B2GP-PLYP-D3(BJ)//ωB97X-D3(BJ) gives the gas-phase dissociative ionization e⁻ + GaHBr2 → GaBr2 + H⁺ + 2 e⁻ (remark: not checked against measurements) a thermochemical threshold at 0 K of 16.67 eV.
PBEsol (partly with r²SCAN force constants) + T-matrix and Boltzmann transport predicts that H on O's site in α-Al2O3 (R-3c) (charge +1, no free-carrier scattering, 1e20 defects/cm³, averaged over directions) (remark: the same calculation in r2SCAN missed its lab check on dopants that give free carriers; the defect's scattering is probably a little low) has a phonon thermal conductivity at room temperature with mean free paths limited to 20 nm by boundary scattering of 11.7 W m-1 K-1, a phonon thermal conductivity at room temperature with mean free paths limited to 100 nm by boundary scattering of 19.3 W m-1 K-1 and a phonon thermal conductivity at room temperature with mean free paths limited to 1000 nm by boundary scattering of 28.3 W m-1 K-1.
scalar-relativistic Hartree-Fock predicts that the isolated neutral Mg–Br diatomic system (lowest electronic state found, head-on collision, vs. center-of-mass energy) (remark: not checked against measurements) has a distance of closest approach at 1 eV of 1.798 Å, a distance of closest approach at 3 eV of 1.704 Å, a distance of closest approach at 10 eV of 1.516 Å, a distance of closest approach at 30 eV of 1.259 Å, a distance of closest approach at 100 eV of 0.935 Å and a distance of closest approach at 1000 eV of 0.4756 Å.
r²SCAN molecular dynamics gives one impact of a neutral 15 eV He atom on bare W(100) (incident along the normal, on a line that passes 0.35 Å from W 1.5 Å below the top and 1.87 Å from W 3.1 Å below the top, slab at 0 K, depths below the host's highest atom, negative above it) (remark: one trajectory, not a mean) an instantaneous separation r between the projectile and its nearest neighbour at 0.5 fs of 3.50 Å, an instantaneous separation r between the projectile and its nearest neighbour at 2.9 fs of 3.01 Å, an instantaneous separation r between the projectile and its nearest neighbour at 5.4 fs of 2.59 Å, an instantaneous separation r between the projectile and its nearest neighbour at 7.9 fs of 2.28 Å, an instantaneous separation r between the projectile and its nearest neighbour at 10.6 fs of 1.72 Å and an instantaneous separation r between the projectile and its nearest neighbour at 14.2 fs of 1.15 Å.
r²SCAN+rVV10 gives rs-AlN with 4.17 cation% Ca and 4.17 cation% Ti (unstressed, disorder represented by a single Al44Ca2Ti2N48 quasirandom cell) (remark: not checked against measurements) a lattice constant a of 4.085 Å.
transition-state theory on ωB97M-V//r²SCAN+rVV10 predicts that the reaction O-H* + Hf(NMe2)4 → O-Hf(NMe2)3* + HNMe2 (Hf(NMe2)4 = tetrakis(dimethylamido)hafnium) at a full inhibitor layer of butanal (bound by butanal + H* → C4H9O*; 3.0 per nm²), less one molecule per cell, on hydroxylated monoclinic ZrO2 (-111) surface with a bridging OH density of 4.5 nm⁻² (lateral cell area 1.33 nm², under 10 Pa of gas) (remark: not checked against measurements; an unconfirmed saddle; with estimated vibrations) has an activation energy of the reaction from the adsorbed state, from the local Arrhenius slope at 250 °C of 0.56 eV, a log10(k/s⁻¹) from the adsorbed state at 250 °C of 7.7, a lg(k_rev/s⁻¹), T = 250 °C of 9.1 and a log10 of the probability of reaction per gas-surface collision at 250 °C of 0.0.
rev-vdW-DF2//r²SCAN+rVV10 gives the reaction Ru(tmm)(CO)3 → Ru(tmm)(CO)2* + CO (Ru(tmm)(CO)3 = tricarbonyl(trimethylenemethane)ruthenium) at a full inhibitor layer of butanoic acid (bound by nPrCOOH + OH* → C4H7O2* + H2O; 0.7 per nm²) on methylated amorphous SiO2 as a model for SiOCH, with 2.8 Si–CH3 nm⁻² and 1.4 OH nm⁻² (A = 1.45 nm² per cell) (remark: not checked against measurements; one patch of a glass that a learned potential made; the slab may have a lower form) a reaction energy with the products still adsorbed, referenced to the separated reactants of 0.96 eV and a net reaction energy with reactants and products at infinite separation of 1.13 eV.
r²SCAN + dilute-defect thermodynamics with r²SCAN vibrations gives the rhodium vacancy (V_Rh) in RhSi (rhodium silicide) (P213) (remark: this method missed its lab check on diffusion in compounds) a log10 of the equilibrium defect site fraction (per lattice site) at 400 °C, on-stoichiometry of -7.9, a log10 of the equilibrium defect site fraction (per lattice site) at 400 °C, 0.2 at.% Rh excess of -13.2 and a log10 of the equilibrium defect site fraction (per lattice site) at 400 °C, 0.2 at.% Si excess of -2.4.
r²SCAN+rVV10 gives the reaction BuSH → C4H9S* + H* (by C-H scission; BuSH = butanethiol) on bare Pt(111) (1.07 nm² cell) (remark: this method missed its lab check on barriers; its electronic state is in doubt) an activation barrier from the adsorbed state of 0.88 eV and an E_TS relative to the separated reactants of -1.11 eV.
r²SCAN+rVV10 predicts that pseudomorphic Zn on Al(111) (3 monolayers) has an electron work function of 4.46 eV, a minimum first-layer–substrate Al distance of 2.74 Å and a magnitude of the Hirshfeld spin population N↑ − N↓ per atom in the top layer of 0.00 μ_B.
PBE0-D3(BJ)//ωB97X-D3(BJ) predicts that an intermediate of the gas-phase ligand exchange Nb(CH3O)5 + Al(CH3)3 → Nb(CH3O)4(CH3) + Al(CH3O)(CH3)2 (singlet, with both the old and the new bonds) (remark: not checked against measurements) has a ΔH(298 K) relative to separated reactants of -117.0 kJ/mol.
DD-RSH-CAM + a hydrogenic model with r²SCAN's band mass gives a germanium-for-gallium substitution (Ge_Ga) in corundum-type gallium oxide (remark: the host's gap may be too wide; this method missed its lab check) a (+/0) donor level above the valence band of 5.89 eV and a donor ionization energy (+/0) of 0.02 eV. In the lab, Ga2O3 (β, C2/m) shows a defect level below the conduction band of 30 meV (for Ge, donor, Ga site, temperature-dependent Hall effect).
r2SCAN gives H_i near the SiO2/Si0.75Ge0.25(110) interface, Si0.75Ge0.25 coherently strained to Si (Si0.75Ge0.25 side of interface 2, 0.1 Å in, coordinated by 2 Si when charged +1 and by 1 Si when charged -1) (remark: one site in one model; a metastable level in HSE06; the same calculation in HSE06 missed its lab check) a thermodynamic charge transition level ε(0/-1) referenced to the Si0.75Ge0.25 valence band maximum of 0.07 eV.
PBEsol predicts that randomly distributed Si_Ta substitutional defects in TaN (tantalum nitride) (P-6m2) (11.8 defects per 100 lattice sites, i.e. 24% of the Ta sublattice) (remark: many defects may have changed form on relaxing) has an atomic RMSD from ideal lattice sites of 0.33 Å and a largest principal strain against the perfect crystal at equal volume (in any cell, uncertain by up to 2 points) of 2.6 %.
HSE06 on r²SCAN geometries predicts that a Zn atom (bonded to 4 O; 2.71 Å from the defect) at an O vacancy (charge +2; the missing O was bonded to 1 Ga and 2 Zn; nearest metals Ga at 2.0 Å, Zn at 2.1 Å, Zn at 2.7 Å, Ga at 3.1 Å and Ga at 3.1 Å) in amorphous InGaZnO4 cooled from the melt at 3 K/ps (remark: such values missed their lab check; a learned potential made the glass; the structure isn't a minimum in HSE06; includes a lasting rearrangement of the glass) has a QCC C_Q for Zn-67 of 33.6 MHz.
ωB97M-V//ωB97X-D3(BJ) predicts that the gas-phase DI channel e⁻ + GeHBr2 → 2e⁻ + GeBr2⁺ + H (remark: not checked against measurements) has a thermochemical threshold at 0 K of 10.95 eV.
r2SCAN predicts that a manganese-for-indium substitution (Mn_In) in zincblende indium phosphide (F-43m) (charge state -1, 5 unpaired electrons) has an off-centre shift of manganese relative to the lattice site of 0.00 Å.
ωB97M-V//ωB97X-D3(BJ) gives the gas-phase dissociation CrS3⁺ (rearranged) → CrS2 + S⁺ (remark: not checked against measurements; unsure, as CCSD(T) disagrees; spin-contaminated) a dissociation energy (T = 0 K) of 6.14 eV.
ωB97M-V//ωB97X-D3(BJ) gives the gas-phase dissociative ionization e⁻ + AlMe2(nPr) → AlMe(nPr) + CH3⁺ + 2 e⁻ (remark: not checked against measurements) a thermochemical threshold at 0 K of 13.38 eV.
r²SCAN+rVV10 gives ZnEt2 adsorbed on hydroxylated wurtzite ZnO(10-10), with 3.0 terminal OH, 3.0 bridging OH and 3.0 H2O per nm² (undissociated, 0.75 molecules/nm²) (remark: not checked against measurements) an E_ad (negative values indicate attraction to the surface) of -0.85 eV.
r²SCAN+rVV10 predicts that In/Nb co-substituted Pca2₁ HfO2 (In on 3.12% of cation sites, Nb on 3.12% of cation sites) (unstressed, disorder represented by a single Hf30InNbO64 quasirandom cell) (remark: not checked against measurements) has a K_VRH of 224 GPa and an isotropic aggregate shear modulus, (G_V + G_R)/2 of 119 GPa.
rev-vdW-DF2 predicts that the reaction CH2CCHC* → CHCCHC* + H* on Ir(111) (remark: not checked against measurements) has a reaction energy at infinite separation of the adsorbed species of 0.19 eV.
CCSD(T)//ωB97X-D3(BJ) predicts that the gas-phase dissociative electron attachment e⁻ + SiCp → Si + Cp⁻ (remark: not checked against measurements) has a thermochemical threshold at 0 K of 1.19 eV.
r²SCAN+rVV10 predicts that tetragonal (P42/nmc) Hf0.5Zr0.5O2:Sc with Sc at a cation-site fraction of 12.5% and compensating V_O at an O-site fraction of 3.12% (unstressed, disorder represented by a single Hf14Zr14Sc4O62 quasirandom cell) has a volumetric mass density of 7.811 g/cm³ and an effective polar phonon frequency of 217 cm-1.
transition-state theory on r²SCAN+rVV10 predicts that trichloro(cyclopentadienyl)hafnium adsorbed on Cu2O(100) with 5.6 bridging OH/nm² (model of native copper oxide) (lateral cell area 1.43 nm², under 10 Pa of gas) (remark: not checked against measurements; includes a rearrangement of the surface) has a log10 θ_eq of the intact molecule at 250 °C, neglecting reactions of -1.0.
r²SCAN-D4/SMD//B3LYP-D4 predicts that the aqueous cleavage of the Si-O bond of SiF3-OSi(NH2)3 (a cluster model of silicon oxynitride) by HF2⁻ (3 further explicit waters, etchant at 1 mol/L, associative path) (remark: this method missed its lab check; the change with temperature is unreliable) has a common logarithm of the transition-state theory (TST) rate per bond per second in 1 molar etchant at 80 °C of 4.6.
HSE06 ΔSCF predicts that an O atom (bonded to 3 Al at 1.75 to 1.97 Å; 2.1 Å from the defect's centre; 3.2 Å into the amorphous Al2O3 from the interface at the Ga face (0001) of GaN) at an O vacancy (charge +2; 3.6 Å into the amorphous Al2O3 from the interface at the Ga face (0001) of GaN) in a stack of GaN(0001)–Al2O3 interface structure (remark: atoms' shifts narrowly missed their lab check; one small model of the interface; the glass has partly ordered; includes a wider rearrangement of the stack) has an O 1s core-level shift relative to the same atom in the defect-free structure of 1.24 eV.
r²SCAN+rVV10 predicts that a substrate-free TiO2 film (tetragonal rutile, P42/mnm) with (100) orientation and 6 layers of cations (2×2 cell, with 1 × (O replaced by 2 F) on each face per 54 Å² cell) (remark: not checked against measurements) has a mean Bader charge of the cations in cation layer 1 from the higher-vacuum-level face of 2.30 e, a mean Bader charge of the cations in cation layer 2 from the higher-vacuum-level face of 2.35 e, a mean Bader charge of the cations in cation layer 3 from the higher-vacuum-level face of 2.36 e, a mean Bader charge of the cations in cation layer 4 from the higher-vacuum-level face of 2.36 e, a mean Bader charge of the cations in cation layer 5 from the higher-vacuum-level face of 2.35 e and a mean Bader charge of the cations in cation layer 6 from the higher-vacuum-level face of 2.30 e.
harmonic transition-state theory on rev-vdW-DF2 gives the reaction N(CH3)2* → CH3NCH2* + H* on Si-terminated IrSi(011) (axes b < a < c) (remark: this method missed its lab check on barriers) a lg(k_fwd/s⁻¹) at 200 °C of 6.1, a lg(k_fwd/s⁻¹) at 300 °C of 7.2, a lg(k_fwd/s⁻¹) at 400 °C of 7.9 and a log10 of the reverse rate constant in s⁻¹ at 300 °C, per site at unit coverages of 9.6.
harmonic transition-state theory on r²SCAN+rVV10//rev-vdW-DF2 gives the elementary step Ti(HN(CH3)2)(NH)* → Ti(NH)* + HN(CH3)2* over N–Ti-terminated TiN(100) (remark: the same calculation in rev-vdW-DF2 missed its lab check on barriers) a lg(k_fwd/s⁻¹) at 200 °C of 2.8, a lg(k_fwd/s⁻¹) at 300 °C of 4.5, a lg(k_fwd/s⁻¹) at 400 °C of 5.7 and a log10 of the reverse rate constant in s⁻¹ at 300 °C, per site at unit coverages of 8.7.
r²SCAN+rVV10 predicts that tetragonal (P42/nmc) ZrO2 doped with 3.12 at.% C (cation basis) (unstressed, disorder represented by a single Zr31CO64 quasirandom cell) has an average Bader charge of C of 2.36 e, an average Bader charge of Zr of 2.70 e and an average Bader charge of O of -1.34 e.
r²SCAN+rVV10 gives the reaction BH3(g) → BH2* + H* (dissociative adsorption) at the two atoms of one dimer (bare Si and bare Si) on clean Si(001)-2×1 with a single As atom at the nearest non-bonded equivalent surface site (A = 2.36 nm² per surface cell) a change in activation energy on including ZPE, with the adsorbed state as the initial state of -0.04 eV, a zero-point correction to E_TS, with the separated reactants as the zero of energy of 0.06 eV, a ZPE(adsorbed state before reaction) − ZPE(separated reactants) of 0.10 eV and a ZPE contribution to the overall reaction energy, from the separated reactants to the product of 0.07 eV.